First-principles data

Within ωB97X-D3(BJ), the gas-phase reaction HfCpCl3 + SiH3NHSiH3 → Hf(N(SiH3)2)Cl3 + CpH (second reactant: a molecular model of an imide bridge; surface modeled: silicon nitride) (remark: another of the model's groups binds in the highest saddle, which may lie too low) is found to have a S(TS) − S(separated reactants) at 298 K and 1 bar on the singlet spin surface of -211.7 J/(mol K) and a change in zero-point energy on going from the free reactants to the singlet transition state of -8.5 kJ mol⁻¹. InGaZnO₄:Zr (R3m) at a doping concentration of 4.9×10²⁰ cm⁻³ (4% of Ga replaced) (layered Ga/Zn ordering, periodically repeated neutral impurities, r2SCAN lattice of the pure host crystal, spin-orbit coupling not included) was studied in r2SCAN (remark: not checked against measurements), where its doping-induced valence band edge shift (aligned at the host cores) equals -0.014 eV, its band-unfolding weight of the VBM state equals 97 %, its fraction of the valence band edge state on zirconium equals 0.1 %, its ΔE_C on doping (host-core aligned) equals 0.022 eV, its CBM spectral weight equals 98 % and its fraction of the conduction band edge state on zirconium equals 0.3 %. the appearance of Cl⁺ from gaseous SiCl₃(NH₂) under electron impact (co-products: SiCl₂(NH₂) + 2 e⁻) was studied in r²SCAN-D4//ωB97X-D3(BJ) (remark: not checked against measurements), where its 0 K thermochemical threshold energy equals 17.64 eV. A Mn_{Si} center in beta-silicon nitride (P6₃/m, No. 176) (charge 0, spin 3/2, about Cs symmetry, nucleus: Si with 4 N at 1.72 to 1.74 Å, 3.07 Å from the atom with the most spin) was studied in HSE06 (remark: the isotropic part lacks core polarization), where its smallest-magnitude principal value of the ²⁹Si hyperfine tensor equals -1.73 MHz, its ²⁹Si principal hyperfine coupling constant (intermediate in magnitude) equals -2.28 MHz and its largest-magnitude principal value of the ²⁹Si hyperfine tensor equals -3.83 MHz. An inhibitor layer of isopropanol (bound by iPrOH → C3H7O* + ½ H2) on bare TiN(100) surface (1.78 nm² supercell) was studied in r²SCAN+rVV10 (remark: this method missed its lab check on layers' densities and losses; its electronic state is in doubt), where its mean reaction energy of the molecules added between 0 and 0.6 per nm² equals -1.50 eV, its mean reaction energy of the molecules added between 0.6 and 1.1 per nm² equals -1.57 eV, its mean reaction energy of the molecules added between 1.1 and 1.7 per nm² equals -1.61 eV, its mean reaction energy of the molecules added between 1.7 and 2.2 per nm² equals -1.67 eV, its mean reaction energy of the molecules added between 2.2 and 2.8 per nm² equals -1.60 eV and its mean reaction energy of the molecules added between 2.8 and 3.4 per nm² equals -1.62 eV. A surface Hf atom (bonded to 6 O, and to C of the adsorbate; 0.8 Å below the adsorbate-free surface's top heavy atom) beside intact adsorbed InMe3 on bare monoclinic HfO2(-111) (coverage 0.76 per nm²) was studied in r²SCAN+rVV10, where its shortest Hf–O bond length equals 2.07 Å, its longest Hf–O bond equals 2.26 Å and its Hf–C bond length to the adsorbate equals 2.63 Å. Within RPBE, a 6-atom Co cluster on Ta(110) (unreacted with the surface) (remark: the same calculation in r2SCAN+rVV10 missed its lab check; its magnetic state differs between methods) is found to have an energy of the heaped or upright form less the flat-lying form of 1.07 eV. Within r²SCAN+rVV10, a free-standing (111) film of 5 cation layers cut from polar orthorhombic (Pca21) ZrO2 (polar axis c, with 1 × (O replaced by 2 Cl) on each face per 46 Å² cell) (remark: not checked against measurements; it may have no barrier to the lower form; only metastable) is found to have a mean cation–anion bond length in cation layer 1 (numbered from the positively polarized face) of 2.159 Å, a mean cation–anion bond length in cation layer 2 (numbered from the positively polarized face) of 2.133 Å, a mean cation–anion bond length in cation layer 3 (numbered from the positively polarized face) of 2.134 Å, a mean cation–anion bond length in cation layer 4 (numbered from the positively polarized face) of 2.130 Å and a mean cation–anion bond length in cation layer 5 (numbered from the positively polarized face) of 2.171 Å.